Formula	Space group	System	Theory	Remark	Result
Pd4Zn2GaSn	P4/mmm	-	MGGAC	-	near-Fermi-level density of states (DOS, window half-width ≈ 0.4 eV) 0.355 states/eV per atom
FrPtF6	R-3m	Ag_Pt center, 1 in every 4 substituted	PET-MAD-S 1.6 (machine-learned potential)	doubtful: it relaxed to a cell whose proportions differ from the given one's by over 8%	substitution energy E_sub 3.4 eV
(001) RuIr surface	Pmma	thickness t = 18.8 Å	r²SCAN+rVV10	doubtful	near-Fermi-level density of states (DOS, window half-width ≈ 0.2 eV) 1.041 states/eV per atom
NaCdAs	F-43m	(110) surface, 4.6 Å film	SCAN+rVV10	-	conduction band minimum below the vacuum level 2.7 eV
Pt4NiCo5	Cmmm	-	EAM (force field)	-	bulk modulus B0 214 GPa
Mo4S5Se2Te	-	Te_Se[0] center (site 2 of 2) in a sheet, calculated in a cell of 36 atoms	LDA	doubtful	conduction band minimum below the vacuum level 4.0 eV
PdAg	P-6m2	-	r2SCAN	-	lattice parameter along the a axis 2.820 angstrom; c 4.644 angstrom; ρ 11.13 g/cm³; ⟨dNN⟩ 2.820 angstrom; smallest interatomic separation 2.820 angstrom
(11-20) MgPb2Sn2S5 surface	R3m	thickness t = 8.0 Å	HSE06	-	⟨dNN⟩ 2.590 angstrom; distance between the top and bottom atomic planes of the slab 7.218 angstrom; smallest interatomic separation 2.469 angstrom
CaAgZn4	F-43m	-	LDA	-	near-Fermi-level density of states (DOS, window half-width ≈ 0.4 eV) 0.404 states/eV per atom
V2ZnN	P63/mmc	-	r2SCAN	-	average volume per atom 12 Å³ per atom
LaFeSi2	P21/m	neutral Fe-on-Si antisite (3-fold site), 32-atom cell, from the pure elements	r2SCAN	doubtful: the cells may be in different spin or electronic states, so their differences needn't come from the stated change	ΔEf 1.4 eV
SnZnSSe	R3m	two-dimensional (2D) nanosheet, 2-layer slab	rev-vdW-DF2	doubtful	IP 5.4 eV